DFT results

zinc-blende ZnS (F-43m), H on S's site by r2SCAN -> shortest H–Zn separation, defect charge -1 1.68 Å, hydrogen displacement from the lattice site in the -1 charge state 1.32 Å